Computed values

r2SCAN+rVV10 run on GaS monolayer on a polar CuInP2S6 monolayer, √3×√3 on 1×1 cells, rotated by 30°, the polar layer strained to fit, as the polar layer's dipole switches from away from GaS to toward it (remark: not checked against measurements) finished: ΔE = -1.73 meV Å⁻², change in the electrostatic potential jump across the slab (upper minus lower vacuum) = 1.061 V, CBO change (GaS minus polar layer) = -0.656 eV, change in the atom-averaged electrostatic potential difference V(GaS) − V(polar layer) = 0.577 V
optB88-vdW//rev-vdW-DF2 run on surface step SiFI2(ads) → SiI2(ads) + F(ads) on CsCl-structured RuSi(110) with mixed Ru/Si termination (remark: not checked against measurements) finished: ΔE of reaction with adsorbates at infinite separation = 0.97 eV